DFT results

When the etch step (*Si)GeH2Cl + HF(g) → *SiH + GeH2ClF(g) (HF breaking the last Ge-Si back bond) on Si(111), with one H on each top Si atom (1.15 nm² cell) is calculated with r²SCAN+rVV10, the Ge-F distance at the transition state (a bond that the reaction forms) is 2.05 Å, the Si-H distance at the transition state (a bond that the reaction forms) is 1.90 Å, the F-H distance at the transition state (a bond that the reaction breaks) is 1.10 Å, the Ge-Si distance at the transition state (a bond that the reaction breaks) is 2.86 Å and the lower bound on the transition state's imaginary frequency is 644 cm-1.
We ran transition-state theory on rev-vdW-DF2//r²SCAN+rVV10 on the reaction Ru(dmbd)(CO)3 → Ru(CO)3* + dmbd* (Ru(dmbd)(CO)3 = tricarbonyl(2,3-dimethylbutadiene)ruthenium) at a full inhibitor layer of pyridine (bound by pyridine → C5H4N* + ½ H2; 4.7 per nm²) on clean Cu(111) surface (A = 1.48 nm², P = 10 Pa) (remark: not checked against measurements; a surface atom is drawn up, over an unknown barrier; from a constrained structure, not a true saddle; with estimated vibrations) and found that its log10 of the rate constant of the reaction from the adsorbed state in s⁻¹ (250 °C) is -23.2.
When an O-site vacancy adjacent to P on the Si site in low quartz (silicon(IV) oxide) (charge -1, atom: P with 2 O at 1.67 to 1.68 Å and 1 Si at 2.33 Å, part of the defect) is calculated with r2SCAN, the Bader charge of P (ground state) is 1.02 e.
When an O atom (neighbours Ga at 1.82 Å (which has 4 O), Zn at 1.98 Å (5 O), In at 2.26 Å (6 O), Zn at 2.29 Å (4 O); 3.9 Å from the defect) at interstitial H (charge -1; as H on metal; nearest metals Ga at 1.6 Å, Zn at 1.8 Å, Zn at 2.9 Å, Ga at 3.1 Å and Zn at 3.5 Å) in InGaZnO₄ (amorphous) is calculated with LAK on r²SCAN geometries (remark: such values missed their lab check; a learned potential made the glass; usually not the lowest form at this charge; includes a lasting rearrangement of the glass; the sign means little, as η is near 1), the quadrupole coupling C_Q of ¹⁷O is -3.16 MHz and the field-gradient asymmetry η is 0.89.
We ran PBEsol on tetragonal (P42/nmc) HfO2 with Mg on 3.12% of the cation sites and compensating vacancies on 1.56% of the O sites (clamped to the polar phase's (001) plane at +1% biaxial strain, in its own lowest orientation, one quasi-random Hf31MgO63 cell) (remark: the same calculation in r2SCAN+rVV10 missed its lab check; the tetragonal cell is distorted, and is tetragonal only on average) and found that its energy relative to the polar Pca21 film is 56.4 meV per formula unit.
When an In atom (bonded to 6 O at 2.09 to 2.21 Å) in In-Ga-O in the amorphous phase (In:Ga at. ratio 3:1) (non-defective cell, melt-quench realization 1) is calculated with r2SCAN (remark: such values missed their lab check, which had only other elements; a learned potential made the glass), the quadrupole coupling C_Q of ¹¹⁵In is 137 MHz and the field-gradient asymmetry η is 0.40.
We ran HSE06 on r²SCAN geometries on an O atom (bonded to 4 Zn; 3.57 Å from the defect) (the higher in coupling of 2 such) at an O vacancy holding one H (charge -1; as H on metal; the missing O was bonded to 4 Zn; nearest metals Zn at 1.4 Å, Zn at 1.6 Å, Zn at 1.8 Å, Zn at 2.2 Å and Zn at 3.6 Å) in Ga-Zn-O in the amorphous phase (Ga:Zn at. ratio 1:5) (remark: such values missed their lab check; a learned potential made the glass; metals trap two of the electrons, and in HSE06 such forms are almost never as stable as charge +1) and found that its quadrupole coupling C_Q of ¹⁷O is 3.42 MHz.
We ran r2SCAN on an O atom (bonded to 2 In and 2 Zn; 3.57 Å from the defect) at an O vacancy holding two H (charge 0; as two H on metals; the missing O was bonded to 1 In and 3 Zn; nearest metals Zn at 1.9 Å, Zn at 2.1 Å, In at 2.1 Å, Zn at 2.8 Å and Zn at 3.3 Å) in amorphous indium gallium zinc oxide with an atomic ratio of In:Ga:Zn = 3:1:1 (remark: not checked against measurements; a learned potential made the glass; with the core hole its sign may differ) and found that its initial-state O 1s binding-energy shift (relative to its element's mean in the defect-free film) is 0.08 eV and its initial-state O 1s binding-energy shift (relative to the same atom without the defect) is 0.06 eV.
We ran ωB97M-V//ωB97X-D3(BJ) on the gas-phase dissociation nPrSH⁻ (in loosely held pieces) → CH3CH2CHSH + H⁻ (parent molecule: 1-propanethiol) (remark: not checked against measurements; the ion is at best metastable) and found that its dissociation energy at 0 K is 2.54 eV.
We ran rev-vdW-DF2 on H₂(ads) → 2 H(ads) on Ru(0001) covered with 5.9 C₂H₅ nm⁻² (in-plane cell area 1.02 nm²) (remark: not checked against measurements; a stray imaginary mode, so a lower structure may lie near; an adsorbed state may be short-lived) and found that its reaction energy (each species adsorbed separately) is -1.10 eV.
We ran r2SCAN on an O atom (bonded to 3 Ga; 3.48 Å from the defect) at an O vacancy holding one H (charge -1; as H on metal; the missing O was bonded to 3 Ga; nearest metals Ga at 1.3 Å, Ga at 1.8 Å, Ga at 2.5 Å, Ga at 3.0 Å and Ga at 3.1 Å) in Ga₂O₃ (amorphous) (remark: not checked against measurements; a learned potential made the glass; metals trap two of the electrons, and in HSE06 such forms are almost never as stable as charge +1; without the cell's charged background, about 0.2 eV higher per unit of positive charge; with the core hole its sign may differ) and found that its initial-state O 1s binding-energy shift (relative to its element's mean in the defect-free film) is 0.11 eV and its initial-state O 1s binding-energy shift (relative to the same atom without the defect) is -0.64 eV.
When Ge (Fd-3m) with Te on 1.85% of the Ge sites (8.1×10²⁰ cm⁻³) (periodic array of neutral dopants, at the undoped r2SCAN lattice, no spin-orbit coupling, conduction band edge taken at L) is calculated with LAK on r²SCAN geometries (remark: the same calculation in HSE06 missed its lab check), the calculated change in the band gap on doping (between the host-like band edges) is -0.090 eV.
We ran binary-encounter-Bethe (BEB) theory on Hartree-Fock orbitals with an ωB97M-V threshold on gaseous Nb(NtBu)Cl3 (name: (tert-butylimido)trichloroniobium) (remark: not checked against measurements; Hartree-Fock's electronic state may differ from DFT's) and found that its total electron-impact ionization cross section at 70 eV is 24.6 Å², its total electron-impact ionization cross section at 100 eV is 24.0 Å², its total electron-impact ionization cross section at 200 eV is 19.1 Å², its total electron-impact ionization cross section at 500 eV is 11.2 Å² and its total electron-impact ionization cross section at 1000 eV is 6.76 Å².
When an adsorbed CH₃ layer on Si-terminated h-MoSi₂(101̄1) (in-plane cell area 1.07 nm²) is calculated with rev-vdW-DF2 (remark: not checked against measurements; lies above a mixture of thinner and denser layers in rev-vdW-DF2), the mean adsorption energy per adsorbate (negative if bound) (7.5 per nm²) is -2.22 eV.
We ran harmonic transition-state theory on r²SCAN+rVV10//rev-vdW-DF2 on the dissociation of adsorbed CH₃CH(CH₂)CH₃ into adsorbed CH₃CH(CH)CH₃ and H on the Al/Ni-terminated NiAl(110) surface (remark: the same calculation in rev-vdW-DF2 missed its lab check on barriers) and found that its log10 of the forward rate constant in s⁻¹ (200 °C) is 6.9, its log10 of the forward rate constant in s⁻¹ (300 °C) is 7.9, its log10 of the forward rate constant in s⁻¹ (400 °C) is 8.7 and its log10 of the backward rate constant in s⁻¹ (300 °C, per site at unit coverages) is 8.5.
We ran harmonic transition-state theory on RPBE//rev-vdW-DF2 on the reaction Ni(CH2CHCH2)(Cp)* + H* → Ni(CH2CHCH2)* + CpH* on Ni/Si-terminated NiSi(010) (axes b < a < c) (remark: the path may rise further; only an estimate, as no saddle converged) and found that its log10 of the forward rate constant in s⁻¹ (200 °C, per site at unit coverages) is 4.7, its log10 of the forward rate constant in s⁻¹ (300 °C, per site at unit coverages) is 6.1, its log10 of the forward rate constant in s⁻¹ (400 °C, per site at unit coverages) is 7.0 and its log10 of the backward rate constant in s⁻¹ (300 °C, per site at unit coverages) is -8.9.